hexagonal Sc3In / r²SCAN+SOC / energy of formation: -0.37 eV/atom